a Ga vacancy with added 3 H near the interface of Si3N4 on the polar faces of Al0.25Ga0.75N, 3.2 Å into the Al0.25Ga0.75N from interface 1, the metal face, (0001), of Al0.25Ga0.75N against Si3N4
functional: TASK
remark: one site in one model; shallow levels aren't counted
energetically favoured charge state with E_F at the top of the Al0.25Ga0.75N valence band: 1 e
most stable defect charge when the Fermi energy is at the bottom of the Al0.25Ga0.75N conduction band: 0.00 e

V_O near the SiO2/Al0.25Ga0.75N interface on the polar faces of Al0.25Ga0.75N, 1.4 Å into the amorphous SiO2 from interface 1, the metal face, (0001), of Al0.25Ga0.75N against SiO2, at a site bonded to 1 Ga + 2 Si
functional: r2SCAN meta-GGA
remark: one site in one model; shallow levels aren't counted; includes a wider rearrangement of the stack; the carrier is trapped on other atoms nearby
energetically favoured charge state with E_F at the top of the Al0.25Ga0.75N valence band: 2 e
most stable defect charge when the Fermi energy is at the bottom of the Al0.25Ga0.75N conduction band: -2 e